Relaxed structures from a DFT study of these cases:
- C on O's site with added H near the interface of amorphous HfO2 on amorphous In3GaZn2O8
- C on O's site near the interface of amorphous HfO2 on amorphous In3GaZn2O8

They can include metastable forms and reference structures, such as a clean host or a free molecule. Learned potentials proposed many of the starting structures, and made any amorphous part.

A periodic cell (CGa10HHf40In30O159Zn20, charge +3), relaxed in r2SCAN:
261
Lattice="11 0 0 0 11 0 0 0 26.6804" pbc="T T T"
O 4.354 5.745 0.333
In 1.723 9.248 0.259
O 5.079 10.994 0.516
Ga 0.837 4.071 0.738
O 3.472 8.262 0.736
In 9.63 1.815 0.935
O 10.507 5.377 0.888
Zn 5.067 1.857 1.089
O 0.413 7.769 1.127
O 7.001 5.294 1.424
Zn 6.911 7.383 1.423
O 7.418 9.646 1.489
O 8.86 7.331 1.598
In 9.629 9.372 1.779
O 0.605 2.598 1.911
O 0.718 10.194 1.908
In 1.896 0.936 2.006
O 1.952 5.053 1.953
In 4.86 9.509 1.971
In 3.654 6.511 2.11
Zn 7.227 0.399 2.298
In 8.889 5.235 2.309
O 9.257 0.385 2.445
Zn 5.91 4.111 2.443
Ga 0.738 6.438 2.403
O 3.592 2.13 2.454
O 6.442 2.269 2.469
O 9.172 3.178 2.733
O 5.386 7.61 2.753
O 3.139 10.401 2.978
Zn 3.028 3.796 3.244
O 2.111 7.303 3.339
O 4.596 5.024 3.47
O 10.515 5.875 3.647
O 5.778 10.701 3.559
In 1.549 9.223 3.702
Zn 4.242 0.854 3.891
Zn 7.761 2.455 3.897
O 10.289 9.066 3.892
In 0.019 3.356 3.953
O 7.907 5.6 4.22
O 0.752 1.233 4.255
In 9.977 0.119 4.457
In 5.774 6.586 4.624
In 9.239 7.351 4.601
O 1.86 3.952 4.742
O 8.022 0.678 4.837
O 7.298 8.081 4.862
In 6.641 9.919 5.303
O 3.604 1.269 5.616
O 7.02 3.1 5.604
O 9.78 3.612 5.606
O 3.856 6.968 5.697
Ga 8.076 4.634 5.828
O 1.865 9.399 5.79
In 2.615 5.306 6.106
In 1.62 0.915 6.195
O 6.334 5.524 6.316
O 9.921 7.779 6.522
O 4.832 9.675 6.498
O 10.634 10.986 6.484
Ga 3.362 8.512 6.567
In 7.684 1.431 6.781
Zn 5.463 3.579 6.811
Zn 0.238 9.113 6.918
Ga 4.393 0.401 7.078
O 7.542 10.368 7.154
O 3.775 4.233 7.418
O 1.022 5.497 7.402
O 5.701 1.604 7.507
In 10.693 3.881 7.533
O 8.804 5.138 7.529
O 0.882 2.13 7.868
Ga 9.169 6.914 7.914
O 2.806 0.205 7.979
O 9.051 2.262 8.044
Zn 6.201 6.126 8.084
O 2.788 8.076 8.282
In 10.322 0.589 8.52
O 6.218 4.133 8.69
O 7.551 7.478 8.674
O 0.389 9.729 8.832
Zn 1.463 6.66 8.909
In 7.028 9.529 8.966
Zn 2.268 1.843 9.208
O 10.439 7.002 9.269
In 8.099 3.709 9.387
Zn 5.749 1.599 9.529
In 4.222 4.468 9.468
In 2.459 9.738 9.565
O 5.375 10.671 9.62
O 10.193 4.231 9.719
O 8.967 10.085 9.688
O 4.035 2.433 9.846
O 5.232 6.441 9.781
Ga 10.453 8.791 10.248
O 2.619 5.669 10.255
O 7.416 1.998 10.416
O 10.353 1.244 10.52
O 2.197 0.466 10.7
Ga 9.846 5.922 10.776
O 1.291 8.097 10.761
O 8.094 5.226 10.917
In 7.018 6.973 10.929
In 3.763 7.224 11.084
O 6.673 8.992 11.13
In 8.528 0.475 11.21
O 1.751 2.998 11.171
O 9.181 7.671 11.311
In 10.727 3.107 11.395
O 3.659 9.222 11.367
Ga 5.267 10.167 11.487
Zn 0.692 0.428 11.907
In 3.503 1.874 11.855
H 7.208 3.325 12.076
O 4.112 4.02 12.122
O 10.704 9.757 12.101
In 2.087 4.787 12.163
O 10.898 5.217 12.165
O 5.366 0.937 12.297
O 5.458 6.741 12.514
In 1.22 8.303 12.821
O 7.912 10.693 12.985
O 10.537 1.784 13.061
O 2.669 6.605 13.138
In 9.045 8.807 13.079
C 7.245 3.182 13.161
Ga 4.982 5.131 13.213
O 2.371 0.923 13.446
O 5.149 9.866 13.644
O 6.484 3.967 13.798
O 10.616 7.447 13.857
O 1.207 3.893 13.994
Zn 5.836 8.08 13.958
Zn 8.91 2.351 14.06
O 7.685 7.76 14.131
Hf 6.315 0.445 14.191
Zn 3.3 10.359 14.245
Hf 10.901 5.519 14.379
O 9.253 4.359 14.492
O 2.242 8.716 14.616
Hf 1.067 1.986 14.657
O 4.391 5.258 14.944
O 5.149 1.99 15.147
O 8.082 0.651 15.332
Hf 3.123 6.98 15.309
O 0.621 10.819 15.334
Zn 8.25 6.758 15.604
Zn 9.88 0.225 15.688
O 10.281 2.248 15.68
O 4.875 7.959 15.667
O 1.453 5.913 15.782
Hf 5.682 3.913 15.955
O 2.342 2.276 16.192
O 9.937 5.957 16.247
O 3.172 10.632 16.223
O 5.903 10.799 16.18
O 6.894 5.474 16.384
O 7.392 2.866 16.462
Hf 9.228 3.889 16.55
Hf 1.464 9.637 16.76
Hf 4.265 1.156 16.858
O 7.608 7.98 17.065
O 2.477 7.813 17.226
Hf 5.772 8.956 17.192
Hf 7.665 0.986 17.354
O 4.425 3.478 17.383
O 10.783 8.297 17.389
O 0.117 4.084 17.541
Hf 0.625 6.402 17.646
O 9.445 10.716 17.567
Hf 2.029 3.303 17.884
O 5.865 1.322 18.304
O 9.182 2.098 18.259
O 8.612 4.71 18.253
Hf 7.049 6.069 18.361
O 5.311 7.422 18.448
Hf 9.016 8.813 18.36
O 4.469 9.93 18.509
O 7.216 10.086 18.537
O 1.279 10.67 18.459
O 3.316 1.829 18.655
O 2.146 5.181 18.683
O 0.866 2.151 19.104
Hf 10.463 0.592 19.25
O 5.939 4.795 19.242
Hf 5.182 3.007 19.502
Hf 10.064 3.695 19.476
O 10.68 5.871 19.485
O 8.348 7.22 19.499
Hf 3.638 8.162 19.463
O 1.515 7.738 19.738
O 9.995 9.555 19.964
Hf 2.481 0.683 20.129
Hf 5.877 10.708 20.069
O 6.799 2.459 20.5
Hf 1.53 5.786 20.639
O 4.497 1.056 20.733
O 9.815 1.953 20.705
O 8.704 4.502 20.734
O 3.636 6.546 20.656
O 2.705 9.73 20.761
O 5.053 9.033 20.91
O 0.612 0.196 20.999
O 0.478 4.001 21.042
O 4.255 3.708 21.158
Hf 9.288 6.347 21.171
Hf 0.691 9.08 21.206
O 7.297 10.661 21.408
O 2.277 1.935 21.734
O 0.1 6.992 21.853
Hf 7.484 3.483 22.013
Hf 0.293 2.143 22.124
O 8.023 7.612 22.095
Hf 4.386 5.509 22.275
O 6.404 5.203 22.375
O 2.244 5.645 22.536
Hf 3.881 9.147 22.641
Hf 4.138 2.156 22.684
Hf 8.193 9.527 22.683
O 1.943 8.572 22.828
O 10.213 9.396 22.779
O 4.195 0.041 23.122
O 8.857 5.362 23.081
O 6.184 2.359 23.252
O 8.915 2.606 23.267
O 4.786 7.381 23.278
O 4.024 4.049 23.645
O 0.599 0.669 23.723
O 0.447 3.253 23.827
Hf 7.264 6.584 23.82
Hf 1.35 6.864 23.848
O 8.622 10.915 24.248
O 7.272 8.64 24.274
O 3.212 1.827 24.568
Hf 9.727 4.198 24.554
Hf 7.528 1.69 24.681
Hf 10.507 10.236 24.693
O 6.135 0.179 24.919
O 10.927 5.902 24.898
O 3.731 9.2 24.866
O 5.75 5.788 24.989
O 2.803 6.301 25.057
O 0.583 8.491 25.24
Hf 4.132 0.12 25.281
Hf 1.181 1.877 25.283
O 8.04 3.502 25.481
O 8.406 6.251 25.498
Hf 3.859 4.31 25.62
Hf 4.49 7.38 25.611
Hf 7.28 9.89 26.094
O 10.855 0.539 26.202
O 10.601 3.102 26.197
O 9.287 9.138 26.217
O 2.171 3.493 26.287
Zn 6.757 4.674 26.303
O 5.288 3.139 26.364
Hf 10.034 7.102 26.357
O 2.395 0.311 26.525
O 7.936 0.95 26.628
O 6.045 8.282 26.562

A periodic cell (CGa10HHf40In30O159Zn20, charge +3), relaxed in r2SCAN:
261
Lattice="11 0 0 0 11 0 0 0 26.6804" pbc="T T T"
In 1.734 9.241 0.233
O 4.372 5.733 0.349
O 5.08 0.006 0.509
Ga 0.86 4.079 0.727
O 3.467 8.252 0.752
In 9.643 1.825 0.912
O 10.536 5.393 0.92
Zn 5.065 1.871 1.046
O 0.421 7.786 1.15
O 7.008 5.301 1.433
Zn 6.93 7.387 1.41
O 7.427 9.632 1.486
O 8.874 7.332 1.645
In 9.629 9.383 1.77
In 1.918 0.941 1.927
O 0.618 2.604 1.911
In 4.883 9.496 1.933
O 0.716 10.214 1.889
O 1.962 5.053 1.97
In 3.658 6.515 2.11
Zn 7.22 0.427 2.181
In 8.897 5.231 2.301
O 9.254 0.4 2.441
O 3.59 2.146 2.413
Zn 5.885 4.115 2.398
Ga 0.737 6.435 2.405
O 6.407 2.271 2.482
O 9.162 3.174 2.743
O 5.4 7.605 2.762
O 3.154 10.412 2.933
Zn 3.019 3.789 3.229
O 2.11 7.292 3.372
O 4.596 5.012 3.487
O 5.795 10.701 3.526
In 1.561 9.237 3.639
O 10.529 5.86 3.671
Zn 4.263 0.864 3.816
Zn 7.74 2.413 3.882
In 0.021 3.352 3.918
O 10.307 9.078 3.903
O 7.923 5.589 4.217
O 0.743 1.259 4.27
In 9.988 0.131 4.436
In 5.819 6.555 4.594
In 9.273 7.354 4.596
O 8.024 0.644 4.843
O 1.858 3.929 4.751
O 7.331 8.047 4.896
In 6.647 9.89 5.249
O 3.598 1.333 5.538
O 7.042 3.068 5.625
O 9.795 3.587 5.604
O 3.907 6.969 5.675
O 1.888 9.475 5.732
Ga 8.101 4.607 5.79
In 2.648 5.324 6.034
In 1.626 0.954 6.181
O 6.371 5.504 6.32
O 4.816 9.704 6.436
O 10.628 0.03 6.494
O 9.97 7.798 6.544
Ga 3.363 8.529 6.472
In 7.679 1.346 6.774
Zn 5.446 3.575 6.764
Ga 4.387 0.444 6.947
Zn 0.278 9.162 6.859
O 7.508 10.281 7.153
O 1.03 5.525 7.338
O 3.764 4.257 7.401
O 5.705 1.564 7.505
In 10.776 3.885 7.458
O 8.909 5.162 7.493
O 0.887 2.15 7.902
Ga 9.25 6.944 7.947
O 2.889 0.312 7.989
Zn 6.087 6.139 8.049
O 9.005 2.217 8.057
O 2.756 8.098 8.165
In 10.364 0.624 8.54
O 6.159 4.027 8.639
O 7.586 7.332 8.688
Zn 1.578 6.654 8.803
O 0.549 9.822 8.756
In 7.231 9.379 8.993
In 8.142 3.849 9.094
O 10.561 7.135 9.345
Zn 2.186 1.89 9.362
Zn 5.771 1.773 9.481
In 4.154 4.465 9.479
In 2.597 9.796 9.48
O 5.154 6.399 9.744
O 9.13 9.985 9.653
O 10.092 4.293 9.807
O 4.029 2.423 9.918
O 6.434 0.025 10.021
O 2.549 5.673 10.244
Ga 10.695 8.915 10.151
O 10.193 1.268 10.546
O 7.494 2.413 10.596
O 4.201 9.237 10.729
O 2.165 0.402 10.763
Ga 10.052 5.907 10.758
O 1.558 8.269 10.85
O 7.526 4.679 11.027
In 6.822 6.747 11.031
In 8.334 0.461 11.094
O 1.625 2.957 11.141
In 3.627 7.289 11.142
O 6.903 8.842 11.275
O 8.851 7.087 11.38
In 10.593 3.037 11.634
C 7.25 3.394 11.575
Ga 5.546 10.165 11.604
Zn 0.616 0.358 11.887
H 6.209 3.316 11.881
In 3.498 1.849 11.952
O 10.571 9.577 11.955
O 4.029 4.013 12.174
In 2.054 4.742 12.185
O 10.904 5.176 12.198
O 5.401 0.965 12.34
O 5.251 6.721 12.523
In 8.775 8.679 12.819
In 1.102 8.321 12.925
O 7.918 10.752 12.964
O 10.673 1.507 13.143
O 2.515 6.643 13.134
Zn 8.122 3.688 13.289
Ga 4.927 5.074 13.351
O 2.479 0.931 13.54
O 5.115 9.805 13.54
O 10.476 7.421 13.794
O 1.158 3.877 13.977
O 6.421 4.274 13.988
Zn 5.763 8.013 14.001
O 7.604 7.718 14.141
Hf 6.254 0.436 14.277
Hf 10.921 5.571 14.434
Zn 3.326 10.357 14.35
O 9.221 4.473 14.507
O 2.166 8.77 14.654
Zn 9.71 0.648 14.754
Hf 1.112 1.983 14.754
O 4.212 5.309 15.048
O 5.168 1.975 15.157
O 0.418 10.886 15.327
O 7.975 0.487 15.408
Hf 3.083 7.021 15.389
Zn 8.235 6.755 15.628
O 10.386 2.347 15.724
O 4.83 7.998 15.689
O 1.416 5.944 15.819
Hf 5.758 3.958 15.908
O 5.695 10.702 16.11
O 2.406 2.361 16.235
O 9.94 5.954 16.27
O 3.023 10.721 16.271
O 7.444 2.863 16.436
Hf 9.262 3.847 16.542
O 6.866 5.522 16.477
Hf 1.288 9.737 16.718
Hf 4.263 1.183 16.867
O 7.619 7.98 17.091
Hf 5.786 8.943 17.224
O 2.434 7.856 17.263
Hf 7.78 0.983 17.364
O 4.493 3.478 17.412
O 10.753 8.3 17.396
O 0.152 4.137 17.602
Hf 0.617 6.433 17.696
O 9.471 10.736 17.668
Hf 2.06 3.347 17.933
O 5.908 1.308 18.271
O 9.233 2.144 18.256
O 8.626 4.7 18.267
Hf 7.061 6.059 18.427
Hf 9.013 8.856 18.367
O 5.277 7.41 18.453
O 4.465 9.938 18.523
O 7.197 10.091 18.505
O 1.26 10.695 18.483
O 3.335 1.847 18.68
O 2.173 5.229 18.725
O 0.894 2.176 19.146
Hf 10.477 0.604 19.252
O 5.973 4.808 19.379
Hf 3.595 8.183 19.415
Hf 5.206 3.002 19.465
Hf 10.074 3.721 19.483
O 10.676 5.893 19.53
O 8.349 7.24 19.532
O 1.48 7.747 19.747
O 10.002 9.534 20.011
Hf 2.485 0.686 20.123
Hf 5.887 10.729 20.052
O 6.818 2.407 20.485
O 4.507 1.063 20.736
O 9.812 1.979 20.721
Hf 1.533 5.807 20.666
O 3.621 6.608 20.686
O 8.719 4.526 20.771
O 2.702 9.727 20.758
O 5.065 9.057 20.906
O 0.62 0.209 21.022
O 4.269 3.7 21.149
O 0.495 4.019 21.067
Hf 9.295 6.375 21.181
Hf 0.688 9.094 21.213
O 7.319 10.663 21.394
O 2.293 1.938 21.74
O 0.11 6.999 21.9
Hf 7.481 3.459 21.975
Hf 0.311 2.156 22.099
O 8.01 7.63 22.113
Hf 4.411 5.5 22.23
O 6.425 5.193 22.396
O 2.271 5.644 22.557
Hf 3.898 9.132 22.608
Hf 4.146 2.158 22.664
Hf 8.192 9.542 22.685
O 1.956 8.574 22.841
O 10.208 9.408 22.805
O 4.199 0.029 23.118
O 8.882 5.41 23.12
O 6.191 2.357 23.257
O 8.893 2.626 23.281
O 4.807 7.373 23.291
O 4.045 4.059 23.634
O 0.605 0.673 23.728
O 0.448 3.256 23.827
Hf 7.269 6.589 23.817
Hf 1.361 6.867 23.843
O 7.272 8.651 24.292
O 8.617 10.931 24.276
Hf 9.735 4.204 24.543
O 3.223 1.834 24.563
Hf 7.519 1.715 24.689
Hf 10.509 10.252 24.692
O 6.14 0.186 24.921
O 10.941 5.906 24.923
O 3.732 9.193 24.878
O 5.762 5.791 25.005
O 2.808 6.301 25.083
O 0.579 8.496 25.248
Hf 4.138 0.116 25.252
Hf 1.191 1.894 25.263
O 8.082 3.497 25.529
O 8.4 6.278 25.539
Hf 3.883 4.315 25.603
Hf 4.494 7.375 25.595
Hf 7.284 9.885 26.076
O 10.858 0.568 26.206
O 10.629 3.129 26.204
O 9.296 9.144 26.232
O 5.33 3.146 26.339
O 2.205 3.488 26.298
Zn 6.791 4.699 26.297
Hf 10.047 7.108 26.357
O 2.399 0.303 26.506
O 6.027 8.3 26.585
O 7.914 0.953 26.669

A periodic cell (CGa10HHf40In30O159Zn20, charge +4, net moment 1 μB), relaxed in r2SCAN:
261
Lattice="11 0 0 0 11 0 0 0 26.6804" pbc="T T T"
O 7.89 0.898 0.037
In 1.714 9.252 0.249
O 4.365 5.74 0.33
O 5.073 0.016 0.538
Ga 0.841 4.08 0.741
O 3.457 8.257 0.724
In 9.639 1.82 0.94
O 10.497 5.389 0.887
Zn 5.011 1.897 1.079
O 0.371 7.792 1.14
O 7.004 5.338 1.427
Zn 6.916 7.405 1.47
O 7.432 9.593 1.502
O 8.841 7.344 1.625
In 9.691 9.357 1.773
O 0.6 2.61 1.921
O 0.733 10.206 1.915
In 1.89 0.951 2.03
O 1.945 5.068 1.952
In 4.795 9.512 1.962
Zn 7.184 0.441 2.112
In 3.652 6.508 2.099
In 8.894 5.223 2.324
O 9.203 0.348 2.421
O 6.441 2.289 2.437
Zn 5.919 4.135 2.439
Ga 0.735 6.452 2.41
O 3.584 2.149 2.46
O 9.158 3.161 2.729
O 5.373 7.628 2.747
O 3.138 10.419 3.005
Zn 3.025 3.814 3.263
O 2.114 7.327 3.315
O 4.599 5.033 3.46
O 5.811 10.737 3.463
O 10.506 5.889 3.644
In 1.546 9.234 3.725
Zn 4.266 0.87 3.886
Zn 7.736 2.436 3.896
O 10.291 9.068 3.89
In 0.016 3.346 3.966
O 0.737 1.216 4.241
O 7.901 5.6 4.218
In 9.955 0.111 4.462
In 5.759 6.597 4.635
In 9.227 7.356 4.61
O 1.852 3.965 4.745
O 8.011 0.685 4.837
O 7.285 8.098 4.811
In 6.642 9.941 5.259
O 3.602 1.281 5.598
O 7.013 3.1 5.601
O 9.776 3.612 5.603
O 3.841 6.972 5.682
Ga 8.072 4.632 5.829
O 1.855 9.405 5.799
In 2.611 5.307 6.13
In 1.617 0.905 6.194
O 6.331 5.531 6.315
O 4.819 9.694 6.423
O 9.909 7.786 6.522
O 10.624 10.987 6.481
Ga 3.362 8.518 6.561
In 7.682 1.43 6.792
Zn 5.464 3.581 6.818
Zn 0.229 9.115 6.931
Ga 4.392 0.405 7.061
O 7.517 10.364 7.133
O 3.78 4.239 7.428
O 1.014 5.503 7.412
O 5.695 1.609 7.499
In 10.689 3.882 7.541
O 8.804 5.139 7.522
O 0.884 2.129 7.86
Ga 9.171 6.912 7.918
O 2.809 0.204 7.963
O 9.054 2.265 8.041
Zn 6.206 6.122 8.093
O 2.799 8.081 8.275
In 10.327 0.594 8.525
O 6.223 4.133 8.686
O 7.553 7.478 8.671
O 0.396 9.733 8.832
Zn 1.467 6.666 8.924
In 7.031 9.528 8.957
Zn 2.269 1.845 9.205
O 10.44 7.003 9.27
In 8.098 3.704 9.398
Zn 5.741 1.583 9.525
In 4.231 4.467 9.487
In 2.468 9.74 9.563
O 5.359 10.656 9.599
O 10.191 4.23 9.72
O 8.97 10.087 9.673
O 4.036 2.429 9.842
O 5.239 6.439 9.787
Ga 10.457 8.792 10.248
O 2.625 5.673 10.258
O 7.413 1.978 10.397
O 10.35 1.247 10.524
O 2.197 0.468 10.693
Ga 9.846 5.922 10.78
O 1.295 8.096 10.755
O 8.094 5.226 10.921
In 7.024 6.979 10.934
In 3.771 7.225 11.09
O 6.679 9.002 11.121
In 8.527 0.465 11.207
O 1.756 3 11.169
O 9.183 7.673 11.312
In 10.732 3.108 11.398
O 3.659 9.224 11.372
Ga 5.267 10.167 11.479
Zn 0.696 0.429 11.906
In 3.506 1.872 11.853
H 7.173 3.282 12.063
O 4.122 4.025 12.109
O 10.71 9.756 12.097
In 2.093 4.788 12.165
O 10.901 5.217 12.166
O 5.372 0.933 12.288
O 5.465 6.746 12.517
In 1.228 8.304 12.819
O 7.92 10.69 12.987
O 10.546 1.786 13.065
O 2.675 6.607 13.141
In 9.055 8.805 13.085
C 7.239 3.168 13.151
Ga 4.992 5.131 13.207
O 2.376 0.924 13.445
O 5.152 9.866 13.647
O 6.495 3.967 13.789
O 10.625 7.447 13.858
O 1.214 3.897 13.997
Zn 5.843 8.082 13.961
Zn 8.916 2.357 14.054
O 7.691 7.763 14.137
Hf 6.321 0.44 14.188
Zn 3.304 10.359 14.245
Hf 10.906 5.519 14.379
O 9.257 4.361 14.496
O 2.244 8.715 14.624
Hf 1.072 1.987 14.657
O 4.4 5.257 14.939
O 5.155 1.989 15.143
O 8.087 0.647 15.334
Hf 3.13 6.978 15.309
O 0.627 10.824 15.338
Zn 8.254 6.756 15.605
Zn 9.885 0.228 15.685
O 10.285 2.251 15.684
O 4.88 7.957 15.67
O 1.459 5.915 15.789
Hf 5.69 3.912 15.947
O 2.35 2.282 16.193
O 3.178 10.634 16.227
O 5.909 10.799 16.185
O 9.942 5.956 16.254
O 6.904 5.468 16.39
O 7.398 2.862 16.466
Hf 9.229 3.889 16.551
Hf 1.47 9.638 16.756
Hf 4.272 1.159 16.852
O 7.612 7.975 17.071
O 2.487 7.815 17.24
Hf 5.778 8.954 17.192
Hf 7.669 0.981 17.352
O 4.446 3.48 17.387
O 10.788 8.295 17.392
O 0.116 4.081 17.55
Hf 0.625 6.402 17.642
O 9.453 10.712 17.57
Hf 2.027 3.301 17.886
O 5.869 1.318 18.308
O 9.184 2.089 18.273
O 8.615 4.703 18.264
Hf 7.051 6.064 18.366
O 5.313 7.418 18.449
Hf 9.02 8.811 18.358
O 4.473 9.927 18.515
O 7.222 10.084 18.54
O 1.284 10.666 18.465
O 3.321 1.834 18.656
O 2.147 5.178 18.688
O 0.866 2.147 19.112
Hf 10.463 0.587 19.252
O 5.951 4.794 19.271
Hf 3.636 8.159 19.447
Hf 5.185 3.004 19.494
Hf 10.065 3.688 19.477
O 10.681 5.868 19.496
O 8.352 7.216 19.504
O 1.51 7.735 19.744
O 9.997 9.55 19.971
Hf 2.486 0.673 20.116
Hf 5.882 10.709 20.064
O 6.793 2.438 20.512
Hf 1.532 5.782 20.634
O 4.497 1.05 20.736
O 9.816 1.949 20.723
O 3.634 6.548 20.652
O 8.712 4.494 20.75
O 2.709 9.721 20.762
O 5.061 9.034 20.914
O 0.62 0.193 21.003
O 0.485 3.996 21.048
O 4.255 3.7 21.157
Hf 9.294 6.343 21.162
Hf 0.696 9.078 21.201
O 7.303 10.664 21.412
O 2.286 1.928 21.732
O 0.1 6.992 21.868
Hf 7.485 3.469 22.007
Hf 0.312 2.141 22.112
O 8.031 7.612 22.1
Hf 4.387 5.502 22.254
O 6.406 5.192 22.376
O 2.251 5.64 22.536
Hf 3.887 9.145 22.63
Hf 4.134 2.151 22.677
Hf 8.189 9.528 22.679
O 1.946 8.573 22.834
O 10.204 9.411 22.787
O 4.193 0.039 23.13
O 8.855 5.353 23.096
O 6.182 2.36 23.279
O 8.876 2.6 23.309
O 4.787 7.373 23.281
O 4.024 4.049 23.639
O 0.603 0.664 23.735
O 0.432 3.243 23.831
Hf 7.263 6.568 23.799
Hf 1.353 6.861 23.832
O 7.252 8.631 24.271
O 8.595 10.907 24.291
O 3.21 1.831 24.572
Hf 9.723 4.183 24.561
Hf 7.494 1.708 24.705
Hf 10.505 10.239 24.69
O 6.128 0.17 24.93
O 10.93 5.896 24.893
O 3.744 9.198 24.872
O 5.758 5.788 24.991
O 2.811 6.306 25.061
O 0.576 8.487 25.242
Hf 4.125 0.121 25.28
Hf 1.182 1.878 25.288
O 8.398 6.247 25.504
O 8.067 3.47 25.565
Hf 3.863 4.306 25.609
Hf 4.491 7.373 25.595
Hf 7.288 9.859 26.034
O 10.838 0.544 26.212
O 10.616 3.106 26.209
O 9.285 9.125 26.221
O 5.311 3.134 26.334
O 2.18 3.493 26.295
Zn 6.771 4.696 26.304
Hf 10.036 7.088 26.333
O 2.389 0.31 26.53
O 6.054 8.292 26.595
